Task: estimate the rev-vdW-DF2 result for the reaction MoO(CH3)Cl2* → MoO(CH3)Cl* + Cl* on Mo(110) (remark: this method puts whole depositions too far uphill; a bond is so stretched that an adsorbate may be little more than its pieces).
Answer: ΔrE for separately adsorbed species -0.41 eV

Q: What does RPBE//rev-vdW-DF2 give for the reaction Ru(CH2CHCHCH2)(PhEt)* + O* → Ru(CH2CHCHCH2)* + cyclo[C(CH2CH3)CH(O)CHCHCHCH]* on Ru(10-15) (PhEt: ethylbenzene) (remark: this method puts whole depositions too far uphill)?
A: The ΔrE for separately adsorbed species is 0.17 eV.

Q: What does rev-vdW-DF2 give for the reaction SiH* → H* + Si* on Ru/Si-terminated CsCl-type RuSi(110) (remark: not checked against measurements)?
A: The ΔrE for separately adsorbed species is 0.17 eV.

Q: What does rev-vdW-DF2 give for the Cl-transfer step from adsorbed AlH2Cl to the Cu(111) surface, AlH2Cl* → AlH2* + Cl* (remark: this method puts whole depositions too far uphill)?
A: The ΔrE for separately adsorbed species is 0.44 eV.

Q: What does RPBE//rev-vdW-DF2 give for the reaction RhH(CO)4* → RhH(CO)3* + CO* on Rh(111) (remark: this method puts whole depositions too far uphill; a bond is so stretched that an adsorbate may be little more than its pieces)?
A: The ΔrE for separately adsorbed species is -1.08 eV.

Task: estimate the r2SCAN+rVV10//rev-vdW-DF2 result for the reaction CH2CNHCH2* → CH2CNHCH* + H* on Co/Si-terminated CoSi(100) (remark: not checked against measurements; the slab's lower magnetic state isn't used).
Answer: ΔrE for separately adsorbed species 0.02 eV

Task: estimate the RPBE//rev-vdW-DF2 result for decomposition of surface-bound SiN to N* and Si* on Si-terminated TaSi2 (10-12) (remark: not checked against measurements; the surface itself rearranges).
Answer: ΔrE for separately adsorbed species 0.17 eV

Q: What does ωB97M-V//r2SCAN+rVV10 give for the reaction O-H* + Hf(MeCp)2Me(OMe) → O-Hf(MeCp)2(OMe)* + CH4 (Hf(MeCp)2Me(OMe) = methoxo(methyl)bis(methylcyclopentadienyl)hafnium) on a-HfO2 slab with 6.7 surface OH per nm² (1.19 nm² cell) (remark: not checked against measurements; one patch of a glass that a learned potential made)?
A: The reaction energy from the separated reactants to the adsorbed products is -2.81 eV, the E(separated products) − E(separated reactants) is -2.46 eV and the by-product desorption energy is 0.36 eV.

Task: estimate the RPBE//rev-vdW-DF2 result for the reaction MoF3* → MoF2* + F* on Mo/N-terminated β-Mo2N(001) (remark: this method puts whole depositions too far uphill).
Answer: ΔrE for separately adsorbed species 0.00 eV

Q: What does r2SCAN+rVV10 give for the reaction O-H* + Hf(NMe2)4 → O-Hf(NMe2)3* + HNMe2 (Hf(NMe2)4 = tetrakis(dimethylamido)hafnium) at a full inhibitor layer of bis(dimethylamino)dimethylsilane (bound by SiMe2(NMe2)2 + 2 H* → SiC4H13N* + C2H7N; 2.0 per nm²), less one molecule per cell, on native oxide of tungsten, modeled as amorphous WO3 with 4.1 OH per nm² (1.46 nm² cell) (remark: not checked against measurements; one patch of a glass that a learned potential made)?
A: The reaction energy from the separated reactants to the adsorbed products is -1.45 eV and the E(separated products) − E(separated reactants) is -1.76 eV.

Q: What does r2SCAN+rVV10//rev-vdW-DF2 give for the reaction C2H2* → 2 CH* on Si-terminated tetragonal WSi2(112) (remark: not checked against measurements; the surface itself rearranges)?
A: The ΔrE for separately adsorbed species is -0.74 eV.

Q: What does optB88-vdW//rev-vdW-DF2 give for the reaction dmap* → CH3N(CH2)CH2CH(CH3)O* + H* on Ni-terminated δ-Ni2Si(100) (axes b < a < c) (dmap: 1-dimethylamino-2-propoxide) (remark: not checked against measurements)?
A: The ΔrE for separately adsorbed species is 0.51 eV.

Q: What does r2SCAN+rVV10 give for the reaction O-[C3H7Cl2Si]* + MoCl5 → O-MoCl4* + [C3H7Cl2Si]Cl at a full inhibitor layer of trichloro(propyl)silane (bound by Si(nPr)Cl3 + H* → SiC3H7Cl2* + HCl; 2.7 per nm²), less one molecule per cell, on a-Al2O3 slab with 7.2 surface OH per nm² (1.11 nm² cell) (remark: not checked against measurements; one patch of a glass that a learned potential made; the slab has a lower form)?
A: The reaction energy from the separated reactants to the adsorbed products is -0.59 eV and the E(separated products) − E(separated reactants) is -0.27 eV.

Task: estimate the r2SCAN+rVV10//rev-vdW-DF2 result for *CH3CHCH2 → *CH2CHCH2 + *H on CoSi2(111) (Si-terminated) (remark: not checked against measurements).
Answer: ΔrE for separately adsorbed species -0.23 eV

Task: estimate the rev-vdW-DF2//r2SCAN+rVV10 result for the reaction O-H* + Hf(NMe2)4 → O-Hf(NMe2)3* + HNMe2 (Hf(NMe2)4 = tetrakis(dimethylamido)hafnium) on a-InGaZnO4 slab with 6.9 surface OH per nm² (1.16 nm² cell) (remark: not checked against measurements; one patch of a glass that a learned potential made; the slab has a lower form).
Answer: reaction energy from the separated reactants to the adsorbed products -2.54 eV, E(separated products) − E(separated reactants) -1.74 eV, net reaction energy with reactants and products at infinite separation and the surface annealed -1.82 eV and by-product desorption energy 0.81 eV

Task: estimate the r2SCAN on r2SCAN+rVV10 geometries result for the reaction Si-Si + NH3 → Si-NH2 + H-Si of one molecule with one Si-Si bond in hydrogenated amorphous silicon carbide (SiC:H) with 42% H (modelled as Si40C44H60) (at one 2.31 Å bond picked as typical, with the attacked Si bonded to 1 H, 2 C and 1 Si, and the leaving Si to 2 C and 2 Si at angles of 103°, 113° and 114° to the bond) (remark: the same calculation in r2SCAN+rVV10 missed its lab check on reaction energies; the glass is a bond-switching model).
Answer: energy of reaction from the separated gas molecule and glass, negative when energetically favored 1.17 eV

Task: estimate the r2SCAN+rVV10 result for the reaction Si-Si + HF → Si-F + H-Si of one molecule with one Si-Si bond in hydrogenated amorphous silicon (a-Si:H) containing 10% hydrogen (H12Si108 supercell) (at one 2.36 Å bond picked as typical, with the attacked Si bonded to 4 Si, and the leaving Si to 4 Si at angles of 88°, 102° and 111° to the bond) (remark: this method missed its lab check on reaction energies; a learned potential made the glass; other bonds change too; some cells of the glass have a lower form).
Answer: energy of reaction from the separated gas molecule and glass, negative when energetically favored 0.12 eV

Task: estimate the rev-vdW-DF2 result for *SiF3N(CH3)2 → *SiF2N(CH3)2 + *F on NbSi2(10-12) (Si-terminated) (remark: not checked against measurements).
Answer: ΔrE for separately adsorbed species -0.82 eV

Task: estimate the rev-vdW-DF2//r2SCAN+rVV10 result for the reaction O-H* + HfCp(OMe)3 → O-Hf(OMe)3* + CpH (HfCp(OMe)3 = (cyclopentadienyl)trimethoxohafnium) on a-SiO2 slab with 4.1 surface OH per nm² (1.45 nm² cell) (remark: not checked against measurements; one patch of a glass that a learned potential made; the reference surface relaxed to a lower form; the slab has a lower form).
Answer: reaction energy from the separated reactants to the adsorbed products -1.52 eV, E(separated products) − E(separated reactants) -0.80 eV and by-product desorption energy 0.72 eV

Q: What does rev-vdW-DF2 give for the O-transfer step from adsorbed N2O to the Ir(111) surface, N2O* → N2* + O* (remark: not checked against measurements)?
A: The ΔrE for separately adsorbed species is -2.32 eV.

Task: estimate the rev-vdW-DF2//r2SCAN+rVV10 result for the reaction H* + H* → H2(g) (recombinative desorption) at the two atoms of one dimer (Si-H and Si-H) on H-covered Si(001)-2×1, with one Sn atom in the nearest like top site that isn't bonded to the site (2.36 nm² cell) (remark: not checked against measurements).
Answer: ΔE_rxn (separated products) 1.95 eV, pre-desorption reaction energy (to adsorbed products) 1.89 eV and product desorption energy 0.06 eV

Task: estimate the rev-vdW-DF2//r2SCAN+rVV10 result for the reaction Ge2H6(g) → GeH3* + GeH3* (dissociative adsorption; GeH3 goes to the Sn atom and GeH3 to the Ge atom) at the two atoms of one dimer (bare Ge and bare Sn) on otherwise H-covered Ge(001) with a (2×1) reconstruction (2.56 nm² cell) (remark: not checked against measurements; other bonds change too; the product isn't quite the equation's).
Answer: ΔE_rxn from the separated reactants to the product -0.29 eV

Q: What does rev-vdW-DF2 give for the reaction BH3* + Cl* → BH2* + HCl* on Co(0001) (remark: not checked against measurements)?
A: The ΔrE for separately adsorbed species is 1.89 eV.

Q: What does optB88-vdW//rev-vdW-DF2 give for the OH(a) → H(a) + O(a) dissociation step on the Si-terminated Mo3Si(110) facet (remark: not checked against measurements)?
A: The ΔrE for separately adsorbed species is 0.07 eV.